| Crystal | Symmetry | Case | Functional | Remark | Result |
|---|---|---|---|---|---|
| WSi5C5N | P1, triclinic | pair arrangement: intermediate | r2SCAN | - | a-axis length 6.245 Å; b-axis lattice constant 6.245 Å; unit cell dimension c 6.927 Å; shortest N–N distance 3.496 Å |
| Sc3Zr | C2/m, monoclinic | substitutional Lu on the Sc site (Lu_{Sc}) (site 1 of 3), 1/24 substitution | OFR2 | - | average DOS within approximately ±0.4 eV of the Fermi level 1.574 states/eV per atom |
| SrAuBi | F-43m, cubic | (110) facet, film thickness 7.5 Å | HSE06 | - | ionization potential 4.09 eV |
| FeCo2Pt3Ni2 | P4mm, tetragonal | (110) facet, film thickness 7.6 Å | r2SCAN | - | mean NN distance 2.491 Å; slab thickness d between the centres of the outermost atoms 6.094 Å; closest atom–atom distance 2.333 Å |
| W4SeS7 | Cm, monoclinic | - | r2SCAN+D3(BJ) | - | reciprocal of the direction-averaged inverse hole effective mass 0.667 m_0; formation energy referenced to the P63/mmc phases of WSe2 and WS2 2.306 meV/atom |
| SrAu3Zn2 | P6/mmm | Sn substituting for Zn, 1 in 12 | r2SCAN | - | a-axis length 5.865 Å; unit cell dimension c 4.117 Å; average of the 6 shortest interatomic distances from the doping site 2.790 Å; atomic volume change ΔΩ/Ω0 1.579 % |
| Mg3ZnO4 | Imm2, orthorhombic | (100) facet, film thickness 8.7 Å | vdW-DF-C09 | - | ionization potential 5.11 eV |
| Mg5PtZn4 | P4/mmm, tetragonal | - | r2SCAN | doubtful: the k-mesh, or the interpolation on it, may be too coarse | a-axis length 3.271 Å; unit cell dimension c 15.82 Å |
| HfTiNi2Si2 | R3m, rhombohedral | (11-20) facet, film thickness 4.0 Å | GAM | - | computed energy band gap 0.32 eV |
| Mg2NiO3 | P-3m1, trigonal | (11-20) facet, film thickness 6.0 Å | HISS | - | computed energy band gap 3.47 eV |
| BiRhBr6 | - | neutral Bi vacancy (V_{Bi}) in a sheet, 32-site supercell | r2SCAN | - | thickness t measured between outermost atomic centres 2.987 Å; average nearest-neighbor outward relaxation at the defect site -0.187 Å; maximum displacement of a host atom from its unrelaxed position 0.234 Å |
| corundum-type divanadium trioxide | - | (11-20) facet, film thickness 9.5 Å | HSE06 | - | ionization potential 4.88 eV |
| Al2Se2Te | I4_1md, tetragonal | substitutional I on the Te site (I_{Te}), 1/8 substitution | r2SCAN | - | total magnetization of the cell 1 Bohr magnetons; maximum atom-resolved spin moment 0.153 Bohr magnetons |
| Ga5AlP4As2 | Pm | N substituting for P (site 1 of 4), 1 in 8 | vdW-DF3-opt2 | - | computed E_LUMO − E_HOMO 0.018 eV |
| Ta5NbW3Ru3 | Pm, monoclinic | - | vdW-DF3-opt1 | doubtful: the average over energy may be far from the value at the Fermi level itself, and can even change the other way | average DOS within approximately ±0.4 eV of the Fermi level 0.506 states/eV per atom |
| Ta5Rh | P4/mmm, tetragonal | - | MS-B86bl | doubtful: it includes the strain energy of another functional's geometry | E_form -0.19 eV atom⁻¹ |